| crystal | space group | system | method | remark | result |
|---|---|---|---|---|---|
| amorphous mixed oxide of indium, gallium and zinc in the atomic proportions 4:1:1 | - | In atom (bonded to 6 O; 3.68 Å from the defect) at an O vacancy (charge +2; the missing O was bonded to 4 In; nearest metals In at 2.2 Å, In at 2.4 Å, In at 2.5 Å, In at 2.7 Å and In at 3.6 Å) | r²SCAN | such values missed their lab check, which had only other elements; a learned potential made the glass | quadrupole coupling constant C_Q of ¹¹⁵In -87 MHz; electric-field-gradient (EFG) asymmetry η 0.70 |
| amorphous mixed oxide of indium, gallium and zinc in the atomic proportions 2:3:1 | - | In atom (bonded to 6 O and 1 H; to 6 O without the defect; 2.06 Å from the defect) at an O vacancy holding one H (charge +1; as H on metal; the missing O was bonded to 3 In and 1 Ga; nearest metals In at 2.3 Å, In at 2.4 Å, Ga at 2.4 Å, In at 2.5 Å and Ga at 2.8 Å) | HSE06 on r2SCAN geometries | such values missed their lab check, which had only other elements; a learned potential made the glass | quadrupole coupling constant C_Q of ¹¹⁵In -189 MHz |
| TaC | #225 | unsupported (100) film with a thickness of 0.67 nm, made, at 300 K, for charge transport in the [001] direction in a slab of 3 atomic planes | r²SCAN | not checked against measurements | Sharvin conductance per unit width with E_F shifted by -0.2 eV 7.35 G₀/nm; Sharvin conductance per unit width with E_F shifted by -0.1 eV 7.47 G₀/nm; Sharvin conductance per unit width with E_F shifted by +0.1 eV 7.83 G₀/nm; Sharvin conductance per unit width with E_F shifted by +0.2 eV 8.01 G₀/nm |
| SrO termination of the clean tetragonal SrTiO3(001) surface | - | etch step CH2F2(g) → CH2F (on 1 O and 1 Sr) + F (on 2 Sr), with the surface's Ti-O and Sr-O parted (CH2F2 breaking its C-F bond), 1.21 nm^2 surface supercell | ωB97M-V//r2SCAN+rVV10 | not checked against measurements | E_ads of the reactant prior to reaction (more negative = stronger binding) -0.54 eV; reaction energy from the separated reactants to the product -2.33 eV |
| GaN | - | Rh interstitial (Rh_i), charge +2, spin 1/2, about Cs symmetry, nucleus: Rh with 6 N at 2.15 to 2.41 Å and 6 Ga at 2.29 to 2.72 Å, part of the defect and with the most spin | r2SCAN on HSE06 geometries | transition-metal guests' couplings missed their lab check; the orbital term is left out, and may be large | ¹⁰³Rh isotropic hyperfine coupling constant A_iso 46.9 MHz; anisotropic ¹⁰³Rh hyperfine constant b (A∥ = a + 2b) -19.4 MHz |
| bare Mo(110) | - | C atom (bonded to 2 F, and to 3 Mo of the surface) of intact adsorbed CF2, coverage 0.89 per nm² | r2SCAN+rVV10 | at best metastable, as a reacted form is lower | carbon–fluorine bond length 1.41 Å; distance from C to the nearest surface Mo atom 2.06 Å; d_max(C–Mo) to the surface 2.41 Å; height along the surface normal, measured from the adsorbate-free slab's topmost heavy atom 1.6 Å |
| reaction Co(acac)2* → Co(CH3C(O)CHC(CH2)O)(acac)* + H* on Si-terminated CoSi2(111) precovered with 2.7 N(CH3)2 per nm² | - | 1.49 nm² cell, acac: acetylacetonate | harmonic transition-state theory on RPBE//rev-vdW-DF2 | may be too fast, as any rise to the separated fragments isn't counted; the reactant is unbound in this method, so this means little | log₁₀ of the forward rate constant k_f (s⁻¹) at 200 °C 2.1; log₁₀ of the forward rate constant k_f (s⁻¹) at 300 °C 3.8; log₁₀ of the forward rate constant k_f (s⁻¹) at 400 °C 5.0 |
| amorphous GeSe2 | - | one He atom, at one cell's lowest site, centred 3.45 Å from the nearest atom of the undisturbed glass, closest contact He to Se 3.47 Å | r2SCAN+rVV10 | not checked against measurements; a learned potential made the glass | incorporation energy E_inc (free-gas reference, negative means bound) -0.02 eV; ZPE correction to the solution energy 0.02 eV |
| InGaZnO4 (amorphous, quench rate = 270 K/ps) | - | O atom (of those within 4 Å) whose 1s level changes most at an O vacancy holding one H (charge -1; with two electrons trapped on metals) | r²SCAN | such values missed their lab check; a learned potential made the glass; most sites may ionize in a larger cell; some sites aren't minima in HSE06; some sites include a lasting rearrangement of the glass; most sites are probably less stable than at charge +1 | ¹⁷O C_Q magnitude (mean of 26 sites) 4.04 MHz; min abs(C_Q) of ¹⁷O over 26 sites 2.15 MHz; greatest magnitude of C_Q = e²qQ/h for ¹⁷O among 26 sites 5.94 MHz; standard deviation (1σ) of the magnitude of the ¹⁷O quadrupolar coupling constant C_Q over 26 sites 1.08 MHz; mean magnitude of the ¹⁷O quadrupolar coupling constant C_Q over the 3 sites coordinated by 1 Ga and 2 Zn 4.68 MHz; mean magnitude of the ¹⁷O quadrupolar coupling constant C_Q over the 4 sites coordinated by 1 In and 2 Ga 4.27 MHz |
| Ga vacancy (V_Ga) near the heterojunction of pseudomorphic Al0.25Ga0.75N with GaN(0001) | - | 3.5 Å from interface 2 into the Al0.25Ga0.75N facing the N-polar (000-1) face of GaN, bonded to 4 N | r²SCAN | one site in one model; one charge is only metastable; the defect moves or rebonds away from this site; includes a wider rearrangement of the stack; a broken-symmetry spin state; the same calculation in HSE06 missed its lab check | thermodynamic charge-state transition energy (+2/+1) from the valence band top of GaN -0.45 eV |
| parallel bilayer of CdI2-type ZnBr2 on HfSe2 in AbC CaB stacking | - | sites labeled bottom to top, uppercase for anions and lowercase for cations, strained to the same lattice parameter | LDA | not checked against measurements | relative energy with respect to AbC AbC stacking 59.23 meV per unit cell; interlayer gap Δz between the interfacial atomic planes 3.658 Å; electrostatic potential jump from the vacuum below to the vacuum above 143.6 mV |
| amorphous Ga2O3 (a-Ga2O3) | - | O atom (bonded to 3 Ga; 3.19 Å from the defect) at an O vacancy with one H 2.3 Å away (charge -1; as H on metal; the missing O was bonded to 3 Ga; the metals nearest to the vacant site are Ga at 1.0 Å, Ga at 1.7 Å, Ga at 3.0 Å, Ga at 3.5 Å and Ga at 3.6 Å) | LAK on r2SCAN geometries | such values missed their lab check; a learned potential made the glass; metals trap two of the electrons; includes a lasting rearrangement of the glass | C_Q (e²qQ/h) of ¹⁷O 5.59 MHz |
| ZrC | Fm-3m | Sc migration by the vacancy mechanism, on Zr's site, paired with a vacancy of Zr | r²SCAN | not checked against measurements | solute–vacancy binding energy (positive = attractive) 0.62 eV |
| hydroxylated m-HfO2(001) slab with 7.6 bridge-bonded OH per nm² of surface | - | N atom (in C11H24HfN3; bonded to 2 C and Hf; accepting an H bond from O) of reacted HfCp(NMe2)3 (turned into C11H24HfN3 (with H from the slab, on Hf and O)), at a coverage of 0.95/nm² | PBEsol ΔSCF on r2SCAN+rVV10 geometries | not checked against measurements; other products may be lower | core-level N 1s binding-energy shift relative to N bonded to 2 C and Hf in gaseous HfCp(NMe2)3, a mean over 3 such atoms 0.43 eV |
| antipolar Pbca phase of HfO2 with Al and P substituted on 9.38% and 9.38% of the cation sites, respectively | - | fully relaxed Hf26Al3P3O64 supercell, one special quasi-random structure | r2SCAN+rVV10 | not checked against measurements | shortest cell edge in the pseudocubic setting 4.933 Å; intermediate edge length of the pseudocubic cell 5.099 Å; long-axis lattice parameter of the pseudocubic cell 5.183 Å |
| anatase TiO2 | I41/amd | Sc on Ti's site, charge 0, spin 1/2, about C2v symmetry, nucleus: O with 2 Ti at 2.09 Å and 1 Sc at 2.24 Å, with the most spin | r2SCAN on HSE06 geometries | a lower, rearranged state exists; in a test radical the isotropic part was over 25% off the all-electron value | isotropic hyperfine interaction with the oxygen-17 nucleus -96.6 MHz; anisotropic ¹⁷O hyperfine coupling constant b (A∥ = a + 2b) -121 MHz |
| non-crystalline La2O3 | - | reaction La-O + HCl → La-Cl + H-O of one molecule with one La-O bond, after reaction at a representative 2.46 Å La–O bond, attacked La with 7 O neighbours, leaving O with 4 La at 104°, 106°, 135° to the bond | r2SCAN+rVV10 | a learned potential made the glass; other bonds change too; the molecule falls apart with no barrier; the attacked bond doesn't fully break | leaving-group distance d(La–O_lg) at the attacked La 2.58 Å; La–Cl distance (attacked atom to the molecule's Cl) 3.29 Å; d(Cl_molecule–H_transferred) 2.56 Å; interatomic distance between the departing O and the migrating H 0.97 Å |
| aqueous-phase oxidation of Zn(OH)(H2O)2-SeH (a model cluster for ZnSe) with Br2 at the Zn-Se bond | - | 3 additional explicit water molecules, 1 M etchant, stepwise oxidation | PBE0-D3(BJ)/SMD//B3LYP-D4 | this method missed its lab check; the change with temperature is unreliable; the metal has fewer neighbors than in many solids, so may react far more easily than its film; the metal may hold too few waters; ωB97M-V's barriers on metals are below measured ones | log₁₀(k_TST/s⁻¹) per bond (80 °C, [etchant] = 1 M) 9.8 |
| HfS2:As (space group P-3m1) with As substituting 5.56% of S, [As_S] = 1.7×10²¹ cm⁻³ | - | periodically doped bulk layered solid, neutral dopants, cell held at the pristine r2SCAN+rVV10 size and shape, no spin-orbit interaction | LAK on r2SCAN+rVV10 geometries | not checked against measurements; its carriers are neither clearly free nor bound; the valence band edge is ill-defined | mean energy of the majority-spin As p level in the valence band (above the valence band edge) -0.12 eV; bottom of the majority-spin As p level in the valence band (above the valence band edge) -0.54 eV; top of the majority-spin As p level in the valence band (above the valence band edge) 0.26 eV; filling of the majority-spin As p level in the valence band 100 %; share on As of the majority-spin As p level in the valence band 28 % |
| non-crystalline In-Zn oxide of metal composition In:Zn = 2:1 | - | In atom (bonded to 6 O; 2.67 Å from the defect) at two interstitial H from a split H2 (charge 0; as one H on metal and a hydroxyl; the metals nearest to either H are Zn at 1.6 Å, Zn at 1.7 Å, In at 2.6 Å, Zn at 2.6 Å and In at 2.6 Å) | HSE06 on r2SCAN geometries | such values missed their lab check, which had only other elements; a learned potential made the glass | quadrupole coupling constant C_Q of ¹¹⁵In -287 MHz |
| In-on-Hf substitutional defect near the amorphous HfO2/amorphous InGa3Zn2O8 heterointerface | - | site in the amorphous HfO2 film, 5.7 Å off interface 1, CN = 7 (O) | r²SCAN | one site in one model; the glass itself may hold the carrier; involves a charge at which the stack's own anions bond to each other; the same calculation in HSE06 missed its lab check | thermodynamic charge-state transition energy (+1/-1) measured from the valence band top of amorphous InGa3Zn2O8 0.71 eV |
| non-crystalline Ta3N5 | - | one N2 molecule, most favorable site in one cell, center to nearest glass atom 2.44 Å before insertion, shortest contact after insertion 2.23 Å for N–Ta | rev-vdW-DF2 on r2SCAN+rVV10 geometries | not checked against measurements; a learned potential made the glass; bonds of the glass change; for the intact gas, which may also react with the glass | incorporation energy E_inc (free-gas reference, negative means bound) 1.63 eV |
| interstitial O near the interface in model 2 of a-SiO2 on a-InGaZnO4 | - | d = 1.1 Å from interface 2 into a-SiO2, first shell: 1 In / 1 O (charge +1), 3 In (charge -2) | HISS | one site in one model; a metastable level in HSE06; the glass itself may hold the carrier; includes a wider rearrangement of the stack; the defect moves or rebonds away from this site; not converged with the cell's size; the same calculation in HSE06 missed its lab check | thermodynamic charge-state transition energy (0/-1) measured from the valence band top of amorphous InGaZnO4 2.74 eV |
| reaction Ru(acac)3(g) + 23/2 O3(g) → Ru(s) + 15 CO2(g) + 21/2 H2O(g) | - | acac: acetylacetonate | rev-vdW-DF2 | this method missed its lab check, putting depositions too far uphill | reaction energy without zero-point or thermal corrections -86.08 eV; reaction free energy ΔG(T = 200 °C, p_i = 1 bar for each gas) -94.47 eV; reaction free energy ΔG(T = 300 °C, p_i = 1 bar for each gas) -96.28 eV; reaction free energy ΔG(T = 400 °C, p_i = 1 bar for each gas) -98.05 eV |